Computed values

| crystal | symmetry | functional | remark | formation energy per atom [eV atom⁻¹] |
|---|---|---|---|---|
| orthorhombic B<sub>4</sub>AlSbP<sub>2</sub>As<sub>2</sub> | Imm2, #44 | BEEF-vdW | - | 0.0 |
| orthorhombic Ag<sub>2</sub>AuSn | Cmcm, #63 | HSE06 | - | 0.0 |
| monoclinic MgCd<sub>3</sub>ZnS<sub>3</sub>Se<sub>2</sub> | Cm, #8 | r2SCAN | - | -1.0 |
| orthorhombic Sr<sub>5</sub>CaZn<sub>6</sub> | Cmmm, #65 | r2SCAN+SOC | - | -0.2 |
| HfNbSeSTe2 | P1 | HSE06+D3(BJ) | doubtful: it includes the strain energy of another functional's geometry | -1.0 |
| orthorhombic GdY<sub>2</sub>Zn<sub>6</sub>Al<sub>6</sub> | Fmmm, #69 | PBEsol | - | -0.4 |
| Pt5AgZn6 | Cmmm | PBEsol | - | -0.5 |
| monoclinic Pb<sub>3</sub>SSe<sub>2</sub> | P2<sub>1</sub>/m, #11 | PET-OMAD-S (machine-learned potential) | - | -0.5 |
| tetragonal MgRuO<sub>4</sub> | I4<sub>1</sub>/a, #88 | LAK | doubtful: it includes the strain energy of another functional's geometry | -1.6 |
| triclinic Sr<sub>4</sub>Ca<sub>6</sub>Pd<sub>3</sub>Ir | P1, #1 | LDA | doubtful: it includes the strain energy of another functional's geometry | -0.4 |
| cubic ScAuAgGa | F-43m, #216 | PET-OMAD-S (machine-learned potential) | - | -0.5 |
| orthorhombic YTiCu<sub>6</sub> | Pmm2, #25 | SevenNet-l3i5 (machine-learned potential) | - | -0.1 |